First-principles data

r²SCAN+SOC run on K2Th(AsO4)2 (space group P21/c) finished: valence spin splitting = 0.00 meV, valence spin splitting coefficient α = 0.00 eV Å, conduction spin splitting = 0.00 meV, conduction spin splitting coefficient α = 0.00 eV Å
r²SCAN+SOC run on K₂ThI₄Br₂ (space group No. 12) finished: valence spin splitting = 0.00 meV, valence spin splitting coefficient α = 0.00 eV Å, conduction spin splitting = 0.00 meV, conduction spin splitting coefficient α = 0.00 eV Å
r²SCAN+SOC run on SrCu₂TiS₄ (space group No. 23) finished: valence spin splitting = 0.00 meV, valence spin splitting coefficient α = 0.11 eV Å, conduction spin splitting = 0.00 meV, conduction spin splitting coefficient α = 0.06 eV Å
r²SCAN+SOC run on C₁₆H₉MnO₆ (space group No. 2) finished: valence spin splitting = 0.00 meV, valence spin splitting coefficient α = 0.00 eV Å, conduction spin splitting = 0.00 meV, conduction spin splitting coefficient α = 0.00 eV Å
r²SCAN+SOC run on Ba₆ZrS₈ (space group No. 225) finished: valence spin splitting = 0.00 meV, valence spin splitting coefficient α = 0.00 eV Å, conduction split off energy = 0.014 eV, conduction spin splitting = 0.00 meV, conduction spin splitting coefficient α = 0.00 eV Å
r²SCAN+SOC run on Fr₂Rb₂CdSb₂ (space group No. 166) finished: valence spin splitting = 0.00 meV, valence spin splitting coefficient α = 0.00 eV Å, conduction spin splitting = 0.00 meV, conduction spin splitting coefficient α = 0.00 eV Å
r²SCAN+SOC run on AgGaSiS₄ (space group No. 82) finished: valence spin splitting = 33 meV, conduction spin splitting = 0.00 meV
r²SCAN+SOC run on C16H10N4O5 (space group C2/c) finished: valence spin splitting = 0.00 meV, valence spin splitting coefficient α = 0.00 eV Å, conduction spin splitting = 0.00 meV, conduction spin splitting coefficient α = 0.00 eV Å
r²SCAN+SOC run on C₆H₂Ag₂N₂O₄ (space group No. 78) finished: valence spin splitting = 10 meV, valence spin splitting coefficient α = 0.10 eV Å, conduction spin splitting = 0.00 meV
r²SCAN+SOC run on Zr3N4 (space group R-3m) finished: valence spin splitting = 0.00 meV, valence spin splitting coefficient α = 0.00 eV Å, conduction spin splitting = 0.00 meV, conduction spin splitting coefficient α = 0.00 eV Å
r²SCAN+SOC run on C₇H₈O (space group No. 4) finished: valence spin splitting = 0.00 meV, conduction spin splitting = 0.00 meV
r²SCAN+SOC run on LuSb2O4I (space group P4/mmm) finished: valence spin splitting = 0.00 meV, valence spin splitting coefficient α = 0.00 eV Å, conduction spin splitting = 0.00 meV, conduction spin splitting coefficient α = 0.00 eV Å
r²SCAN+SOC run on C₁₂H₁₄N₂O₂ (space group No. 2) finished: valence spin splitting = 0.00 meV, valence spin splitting coefficient α = 0.00 eV Å, conduction spin splitting = 0.00 meV, conduction spin splitting coefficient α = 0.00 eV Å
r²SCAN+SOC run on NaCu₂AsSe₄ (space group No. 121) finished: valence spin splitting = 9 meV, valence spin splitting coefficient α = 0.29 eV Å, conduction spin splitting = 0.00 meV
r²SCAN+SOC run on NaBaPdH₃ (space group No. 194) finished: valence spin splitting = 0.00 meV, valence spin splitting coefficient α = 0.00 eV Å, conduction spin splitting = 0.00 meV, conduction spin splitting coefficient α = 0.00 eV Å
r²SCAN+SOC run on InSbCl₆ (space group No. 143) finished: valence spin splitting = 0.00 meV, conduction spin splitting = 0.00 meV
r²SCAN+SOC run on LiPdGaO₄ (space group No. 74) finished: valence spin splitting = 0.00 meV, valence spin splitting coefficient α = 0.00 eV Å, conduction spin splitting = 0.00 meV, conduction spin splitting coefficient α = 0.00 eV Å
r²SCAN+SOC run on Pb₃Ti₂O₇ (space group No. 139) finished: valence spin splitting = 0.00 meV, valence spin splitting coefficient α = 0.00 eV Å, conduction spin splitting = 0.00 meV, conduction spin splitting coefficient α = 0.00 eV Å
r²SCAN+SOC run on AuTeBr₈ (space group No. 2) finished: valence spin splitting = 0.00 meV, valence spin splitting coefficient α = 0.00 eV Å, conduction spin splitting = 0.00 meV, conduction spin splitting coefficient α = 0.00 eV Å
r²SCAN+SOC run on AgScTe2 (space group R3m) finished: valence spin splitting = 0.00 meV, valence spin splitting coefficient α = 0.07 eV Å, conduction spin splitting = 0.00 meV, conduction spin splitting coefficient α = 0.14 eV Å
r²SCAN+SOC run on KSn (space group No. 142) finished: valence spin splitting = 0.00 meV, valence spin splitting coefficient α = 0.00 eV Å, conduction spin splitting = 0.00 meV, conduction spin splitting coefficient α = 0.00 eV Å
r²SCAN+SOC run on Mg₂OsH₆ (space group No. 225) finished: valence spin splitting = 0.00 meV, valence spin splitting coefficient α = 0.00 eV Å, conduction spin splitting = 0.00 meV, conduction spin splitting coefficient α = 0.00 eV Å
r²SCAN+SOC run on LiVOsSi (space group No. 216) finished: valence spin splitting = 6 meV, valence spin splitting coefficient α = 0.23 eV Å, conduction spin splitting = 0.00 meV
r²SCAN+SOC run on Na₃Ba₂SrBiSb₂ (space group No. 38) finished: valence spin splitting = 0.00 meV, valence spin splitting coefficient α = 0.06 eV Å, conduction spin splitting = 0.00 meV, conduction spin splitting coefficient α = 0.05 eV Å